Simulation summary

formula, space group, case, theory, remark, result
InCu3Ga4O8, Pmm2, "Si substituting for Ga (site 1 of 2), 1 in 8", PBEsol+D3(BJ), doubtful: it includes the strain energy of another functional's geometry, substitution energy -1.61 eV
MgAg2SnTe4, I-42m, "Zn substituting for Mg, 1 in 5", HSE06, -, theoretical max. energy gap near EF 0.824 eV; theoretical occupied-unoccupied gap 0.824 eV
monoclinic SnVS₂Se₂, "P2/m, no. 10", "ultrathin sheet, 2L", r2SCAN+D3(BJ), -, workfunction 6.09 eV
FeCoAl, P3m1, "neutral Fe vacancy (14-fold site), 36-atom cell", HSE06, -, D(E) averaged from about 0.4 eV below to about 0.4 eV above EF 0.319 states/eV per atom; spin polarization near the Fermi level -16.62 %; total magnetic moment per cell 44.35 μB; highest spin magnetic moment among all atomic sites 3.151 μB